Simulation summary

crystal; space group; system; theory; remark; result
gas-phase reaction TiCp(OMe)3 + SiH4 → TiCpH(OMe)2 + SiH3(OMe); -; -; ωB97M-V//PBE0-D3(BJ); not checked against measurements; "ΔrH(298 K) 32.4 kJ mol⁻¹; G(products) − G(reactants) at 298 K and 1 bar 26 kJ mol⁻¹; G(products) − G(reactants) at 500 K and 1 bar 21 kJ mol⁻¹; G(products) − G(reactants) at 700 K and 1 bar 16 kJ mol⁻¹"
gas-phase silylation TS for SiCl4 + Si2H6 → SiH3SiCl3 + SiH3Cl; -; singlet PES; ωB97X-D3(BJ); -; "r_Si–Cl (forming bond) 2.46 angstrom; Mayer bond order of the forming Si-Cl bond 0.48"
P replacing Al at the coincidence interface of NiAl(110) with O-terminated α-quartz SiO2(0001); -; solute replacing Al, d = 1.6 Å from the interface plane, solute density 1/1.74 nm⁻², coincidence cell 15:8, twist 30°, ε(SiO2) = 2.9%, 0.8%; DFT (r2SCAN); "not checked against measurements; an idealized interface, with no sites tried inside the SiO2; the partner has distorted"; segregation energy relative to a substitutional site in bulk NiAl (negative = favorable segregation) -0.84 eV
IrSi; Pnma, #62; randomly distributed Ir vacancies, mean over directions with stationary atoms, defect-to-lattice-site ratio 12.0:100, or 24% of the iridium positions; r2SCAN + Kubo-Greenwood on PBEsol geometries; "not checked against measurements; over 15% unsure, as the sampled cells differ; the true value may be far higher, owing to localization; part may come from the host's own distortion; a cell changed shape, which a film might not allow"; "residual electrical resistivity 635 micro-ohm cm; residual resistivity per unit defect concentration 53 μΩ cm per % of sites"
NbCl5(ads) on NbSi2(10-12) with Si termination; -; -; detailed balance with unit sticking on rev-vdW-DF2; this method missed its lab check on binding energies; "log10 of the desorption rate constant in s⁻¹ at 200 °C -8.2; log10 of the desorption rate constant in s⁻¹ at 300 °C -3.6; log10 of the desorption rate constant in s⁻¹ at 400 °C -0.4"
β-Si3N4; P63/m; B on N's site, 2c (on the threefold axis) N site, neutral, B relaxed off the site, 1e20 defects/cm³, averaged over directions; PBEsol (partly with r2SCAN force constants) + T-matrix and Boltzmann transport; "the same calculation in r2SCAN missed its lab check; this method makes the pure crystal's conductivity far too high; a defect's relative effect may be much too large"; reduction in lattice thermal conductivity at 300 K 34 %
monolayer puckered GeSe (free-standing) containing Sb_Ge; -; -; r2SCAN+rVV10; such values missed their lab check; "(-/+) defect level above the top of the valence band 0.89 eV; (-/+) defect level below the bottom of the conduction band 0.72 eV; ε(+1/-1) vs. vacuum -4.10 eV"
a-In-Zn-O (cation ratio In:Zn = 1:2); -; "In atom (neighbours O at 2.13, 2.13, 2.17, 2.20, 2.25 and 2.35 Å; nearest metal Zn at 3.11 Å; 5.24 Å from the defect) at an O vacancy holding one H (charge 0; as H on metal; the missing O was bonded to 3 Zn; nearest metals Zn at 1.6 Å, Zn at 1.7 Å, Zn at 2.8 Å, Zn at 3.1 Å and In at 3.2 Å)"; LAK on r2SCAN geometries; "not checked against measurements; a learned potential made the glass; the isotropic part lacks core polarization; this form is never the stable one in HSE06"; "¹¹⁵In isotropic hyperfine coupling constant 21.1 MHz; ¹¹⁵In hyperfine interaction along the principal axis of weakest coupling 20.4 MHz; second-strongest principal hyperfine coupling to the indium-115 nucleus 20.4 MHz; largest-magnitude principal value of the ¹¹⁵In hyperfine tensor 22.4 MHz"
reaction NbBr4(g) + e⁻ → NbBr3(g) + Br⁻(g); -; -; PBE0-D3(BJ)//ωB97X-D3(BJ); not checked against measurements; thermodynamic threshold (T = 0 K) 0.26 eV
the gas-phase reaction Ru(dmpd)2 → Ru(CH3C(CH2)CHC(CH2)CH2) + Hdmpd; -; Hdmpd: 2,4-dimethyl-1,3-pentadiene, dmpd: 2,4-dimethylpentadienyl; ωB97M(2)//PBE0-D3(BJ); "the same calculation in ωB97M-V missed its lab check on main-group barriers; the saddle lies below the separated products"; activation enthalpy at 298 K (one step) 270.7 kJ mol⁻¹
(0001) surface of rhenium carrying 3.8 Br per nm² on the terrace; -; etch step *ReBr + *Br → ReBr2(g) (the Re is an adatom, and takes Br from the terrace), 1.05 nm² slab cell; rev-vdW-DF2//r2SCAN+rVV10; "not checked against measurements; a higher saddle may lie on the way"; "kinetic barrier 0.40 eV; E_TS − E_products(ads) 0.04 eV"
H-terminated Si(110) (one H per surface Si atom); -; etch step (*Si)(*SiH)2SiH + H2O(g) + H2O(g) → (*Si)(*SiH)SiH(OH) + *SiH2 + H2O(g) (H2O breaking the Si-Si chain bond, with a second H2O as the proton's relay), A_cell = 1.25 nm²; r2SCAN+rVV10; -; "length of the newly formed Si–O bond in the product 1.65 angstrom; length of the newly formed Si–H bond in the product 1.49 angstrom"
Al-doped SiGe (F-43m, 7.3×10²⁰ cm⁻³, 3.12% of Si sites substituted); -; ordered alloy, neutral dopants in a periodic supercell, undoped r2SCAN lattice parameters, without SOC; DFT (r2SCAN); the same calculation in HSE06 missed its lab check; "free-hole optical mass m_opt 0.322 m₀; unscreened Drude plasma energy 1.77 eV"
gaseous PtO; -; name: platinum monoxide; ωB97M-V without VV10//ωB97X-D3(BJ); -; dipole moment 3.12 D
Ni(CO)2/Ni(111) adsorption system; -; -; r2SCAN+rVV10//rev-vdW-DF2; the same calculation in rev-vdW-DF2 missed its lab check; formation energy w.r.t. Ni(s) + CH4(g) + H2O(g) + H2(g) 3.13 eV
Ge in place of one Si atom 2.6 Å below the Si-terminated MnP-type RhSi(011) surface; -; axes b < a < c; RPBE on rescaled rev-vdW-DF2 geometries; the same calculation in rev-vdW-DF2 missed its lab check on pure metals; "E_sub (Ge replacing Si, solid Ge and Si as references) 0.72 eV; energy of segregation from the corresponding site 4.2 Å deep to this site (negative if favorable) 0.04 eV"
5-layer WS2 with AbA BcB AbA BaB AbA stacking; -; atomic planes listed from the bottom, A/B/C for anions and a/b/c for cations; rev-vdW-DF2; not checked against measurements; calculated VBM–CBM gap 1.06 eV
amorphous Al2O3 with 7.2 OH/nm²; -; "reaction [C6H5S]* + MoCl5 → Cl* + [C6H5S]MoCl4 at a full inhibitor layer of benzenethiol (bound by PhSH + OH* → C6H5S* + H2O; 2.7 per nm²), in-plane cell area 1.11 nm²"; optB88-vdW//r2SCAN+rVV10; "not checked against measurements; one patch of a glass that a learned potential made; the slab has a lower form"; energy of the separated products relative to the separated reactants -0.57 eV
ScAl3; Pm-3m, #221; one O atom captured by the Al monovacancy, O coordination: 3 Al + 2 Sc, incl. E_f of the Al vacancy, μ_O from O2(g), μ_Al from elemental Al; DFT (r2SCAN); not checked against measurements; "energy of solution ΔE_sol (ZPE not included) -1.89 eV; ZPE-corrected solution energy -1.88 eV"
RuO4 adsorbed on the clean RuAl(110) surface; -; intact molecule, surface coverage 1.00 nm^-2; vdW-DF2; "the same calculation in r2SCAN+rVV10 missed its lab check; partly dissociated, with a bond stretched by over 18%; at best metastable, as a reacted form is lower in r2SCAN+rVV10"; adsorption energy, negative when adsorption is favourable -4.40 eV
reaction Al(CH3CH(CH2)CH3)(hfac)* → Al(CH3CH(CH2)CH3)* + hfac* on Al-terminated θ-CuAl2(001); -; hfac: hexafluoroacetylacetonate; RPBE//rev-vdW-DF2; "this method puts whole depositions too far uphill; the surface itself rearranges"; reaction energy for separately adsorbed reactants and products 0.38 eV
bare C54-TiSi2(001) vs. a-SiO2 (4.1 OH/nm²); -; initial uptake of tricarbonyl(1,3-cyclohexadiene)ruthenium with no inhibitor, partial pressure of the precursor: 10 Pa; transition-state theory on optB88-vdW//r2SCAN+rVV10 (no better than guessing on published processes); "r2SCAN+rVV10 missed its lab check on sticking probabilities; first steps on ideal surfaces, not a film's selectivity; one patch of a glass that a learned potential made; the limits are for a further step that takes 1 s or no time; the slab has a lower form; this approach missed its lab check on selectivity; uptake on SiO2 may be too low; uptake on TiSi2(001) may be too high"; "lower limit of lg(r_TiSi2(001)/r_SiO2) at 150 °C 1.5; lower limit of lg(r_TiSi2(001)/r_SiO2) at 250 °C 2.3; lower limit of lg(r_TiSi2(001)/r_SiO2) at 350 °C 2.8; upper end of the estimated range of log10 of the TiSi2(001)-to-SiO2 uptake rate ratio at 150 °C 10.0; upper end of the estimated range of log10 of the TiSi2(001)-to-SiO2 uptake rate ratio at 250 °C 10.7; upper end of the estimated range of log10 of the TiSi2(001)-to-SiO2 uptake rate ratio at 350 °C 9.7"
aqueous conversion of [PbCl2(H2O)] (trigonal pyramidal, singlet) to [PbCl2(H2O)2] (seesaw, singlet); -; mass-balanced with liquid-phase water; r2SCAN-D4/SMD//B3LYP-D4 with no outer waters; not checked against measurements; ΔG° at 25 °C 0.2 kJ mol⁻¹
gas-phase ion-pair formation e⁻ + GaCl2(NHtBu) → GaCl(NHtBu)⁺ + Cl⁻ + e⁻; -; -; ωB97M-V//ωB97X-D3(BJ); not checked against measurements; thermodynamic threshold (T = 0 K) 7.65 eV